Ge4SSe2Te (Pm) / r2SCAN+rVV10 (remark: doubtful: it includes the strain energy of another functional's geometry) / ΔEf -0.16 eV atom⁻¹
rhombohedral MoTi4V2N7 (R3m) / rVV10 (remark: doubtful: it includes the strain energy of another functional's geometry) / ΔEf -1.33 eV atom⁻¹
Sr3HfMn2O9 (P4/mmm) / r2SCAN (remark: not the ground state) / ΔEf -2.95 eV atom⁻¹
Ca3Ag3P2Sb (P-6) / PET-OMat-S (machine-learned potential) / ΔEf -0.71 eV atom⁻¹
SnSi2Ge3 (I-4m2) / PBEsol / ΔEf 0.06 eV atom⁻¹
InNbP2I2 (P2/m) / LDA (remark: doubtful: it includes the strain energy of another functional's geometry) / ΔEf -0.25 eV atom⁻¹
hexagonal indium phosphide (InP) (P6_3/mmc) / RPBE / ΔEf 0.08 eV atom⁻¹ [observed: InP (sphalerite, F-43m): formation enthalpy = -22 kcal/mol (298 K)]
monoclinic ordered Mg0.5Zn0.5Te (Cm) / MACE-MPA-0 (machine-learned potential) / ΔEf -0.69 eV atom⁻¹
tetragonal ZrWC2 (P4/mmm) / PET-OMat-S (machine-learned potential) / ΔEf -0.34 eV atom⁻¹
Ga2PSb (P-4m2), P-4m2 order with 50% unlike pairs / PBEsol / ΔEf -0.19 eV atom⁻¹
monoclinic MgZn6O7 (C2/m) / r2SCAN (remark: doubtful: it includes the strain energy of another functional's geometry) / ΔEf -1.77 eV atom⁻¹
CaNiV3O8 (R-3m) / PBE+U / ΔEf -2.41 eV atom⁻¹
TiAlO3 (R3c) / LDA / ΔEf -3.21 eV atom⁻¹
trigonal ordered AlAs0.5Sb0.5 (P3m1) / PBE+D3(BJ) / ΔEf -0.21 eV atom⁻¹
CuSbCl2I2 (P3m1) / PBE+D3(BJ) / ΔEf -0.40 eV atom⁻¹
tetragonal Ti2Ni (I4/mcm) / LDA / ΔEf -0.30 eV atom⁻¹ [observed: Ti2Ni (Fd-3m): formation enthalpy = -80.4 kJ/mol, or -0.27776 eV/atom (298 K)]
orthorhombic Cr4GaAlB4 (Cmmm) / WC (remark: doubtful: it includes the strain energy of another functional's geometry) / ΔEf -0.42 eV atom⁻¹
tetragonal RhCuAl4 (P4/mmm) / PET-OMAD-S (machine-learned potential) / ΔEf -0.37 eV atom⁻¹
tetragonal HfAlC2 (P4/mmm) / PBEsol / ΔEf -0.09 eV atom⁻¹
AuIn2Sn2Sb (R3m) / TPSS (remark: doubtful: it includes the strain energy of another functional's geometry) / ΔEf -0.01 eV atom⁻¹
monoclinic Cd5ZnTe6 (C2/m) / r2SCAN / ΔEf -0.37 eV atom⁻¹
GeSSe (P3m1) / LDA / ΔEf -0.24 eV atom⁻¹
CdZnS2 (P-6m2), started as Amm2 / LDA / ΔEf -0.59 eV atom⁻¹
TiTaN2 (P4/mmm) / LAK (remark: doubtful: it includes the strain energy of another functional's geometry) / ΔEf -1.34 eV atom⁻¹
tetragonal PbGeSi14 (P-42m) / optB88-vdW (remark: doubtful: it includes the strain energy of another functional's geometry) / ΔEf 0.10 eV atom⁻¹
orthorhombic TaNbO5 (Pmn2_1) / LDA / ΔEf -3.15 eV atom⁻¹
VSiC2 (P3m1) / PBE / ΔEf 0.01 eV atom⁻¹
cubic ordered Mg0.75Zn0.25Te (P-43m) / r2SCAN / ΔEf -0.92 eV atom⁻¹
orthorhombic Fe3Co2Pt (Cmmm) / MACE-MPA-0 (machine-learned potential) (remark: doubtful: it relaxed to a cell whose proportions differ from the given one's by over 8%) / ΔEf -0.05 eV atom⁻¹
Ta3WMo4N4 (P4mm) / PET-MAD-S 1.6 (machine-learned potential) / ΔEf -0.71 eV atom⁻¹
cubic Cs2NaInF6 (Fm-3m) / PBEsol / ΔEf -2.77 eV atom⁻¹
orthorhombic Nb2VSi6 (C222) / PBE (remark: doubtful: it includes the strain energy of another functional's geometry) / ΔEf -0.51 eV atom⁻¹